formula & symmetry & functional & calculated least direct gap [eV] \\
\hline
tetragonal ordered Mg$_{0.8}$Hg$_{0.2}$S & I$\bar{4}$, tetragonal & HSE06 hybrid DFT & 3.42 \\
rhombohedral Al$_3$SbTe$_3$ & R3m, rhombohedral & HSE06 hybrid DFT & 1.46 \\